DFT results

According to LDA, a neutral scandium vacancy ($\mathrm{V_{Sc}}$) (site 1 of 3) in Sc$_{3}$GaAl$_{2}$N$_{6}$ (space group No. 6) (24-atom cell) (remark: doubtful: the moment doesn't fit the electron count, so bands are partly filled on this k-mesh) has a M$_{tot}$ per cell of 1.396 μB and a largest single-site spin moment (m$_{max}$) of 0.375 μB.
At the PBEsol level, a substitutional bromine impurity at the selenium site ($\mathrm{Br_{Se}}$) (site 2 of 6) in Rb$_{2}$Si$_{2}$Se$_{5}$ (space group No. 15) (1 in 20) shows a M$_{tot}$ per cell of 1 μB and a largest single-site spin moment (m$_{max}$) of 0.181 μB.
According to EV93, a substitutional bismuth impurity at the titanium site ($\mathrm{Bi_{Ti}}$) in Ag$_{3}$TiF$_{7}$ (space group No. 160) (1 in 4) has a M$_{tot}$ per cell of 0.996 μB and a largest single-site spin moment (m$_{max}$) of 0.119 μB.
According to r2SCAN+D3(BJ)-ATM, a substitutional bismuth impurity at the hafnium site ($\mathrm{Bi_{Hf}}$) in CaLa$_{2}$HfO$_{6}$ (space group No. 146) (1 in 4) has a M$_{tot}$ per cell of 1 μB and a largest single-site spin moment (m$_{max}$) of 0.168 μB.
According to HISS, antimony substituting for sulfur (Sb_S) (site 6 of 8) in trigonal Ta2WVS8 (space group P3m1) (sublattice concentration 1/24) has a M$_{tot}$ per cell of 8.762 μB and a largest single-site spin moment (m$_{max}$) of 1.212 μB.
At the PBEsol+SOC level, P substituting for O (site 2 of 4) in LaVO4 (space group P21/c) (1 in 16) shows a M$_{tot}$ per cell of 0.992 μB, a largest single-site spin moment (m$_{max}$) of 0.562 μB and a largest single-atom μ$_{orb}$ (magnitude) of 0.008 μB.
According to MS-B86bl, a substitutional gallium impurity at the magnesium site ($\mathrm{Ga_{Mg}}$) in Mg$_{6}$TiO$_{8}$ (space group No. 225) (1 in 24) has a M$_{tot}$ per cell of 1.002 μB and a largest single-site spin moment (m$_{max}$) of 0.380 μB.
At the r2SCAN level, neutral copper in an interstitial position ($\mathrm{Cu_{i}}$) in RbAuC$_{2}$ (space group No. 123) (32-atom cell) (remark: doubtful) shows a M$_{tot}$ per cell of 0.295 μB and a largest single-site spin moment (m$_{max}$) of 0.007 μB.
According to HSE06, a substitutional vanadium impurity at the titanium site (site 2 of 2) in Zr$_{2}$Ti$_{4}$CrN$_{7}$ (space group No. 139) (12.5% V) (remark: not the ground state) has a M$_{tot}$ per cell of 6.309 μB and a largest single-site spin moment (m$_{max}$) of 2.573 μB.
At the r2SCAN+rVV10 level, a substitutional chromium impurity at the niobium site ($\mathrm{Cr_{Nb}}$) in cubic pyrochlore calcium pyroniobate (1 in 8) shows a M$_{tot}$ per cell of 1 μB and a largest single-site spin moment (m$_{max}$) of 1.356 μB.
According to r2SCAN+rVV10, a neutral carbon vacancy ($\mathrm{V_{C}}$) in TlCrC$_{2}$O$_{6}$ (space group No. 148) (30-atom cell) has a M$_{tot}$ per cell of 5 μB and a largest single-site spin moment (m$_{max}$) of 1.504 μB.
At the HSE06 level, a substitutional arsenic impurity at the sulfur site ($\mathrm{As_{S}}$) (next to 1 Mn and 2 Nb) in a sheet of NbMn$_{2}$S$_{6}$ (1 in 18) (remark: doubtful) shows a M$_{tot}$ per cell of 20 μB.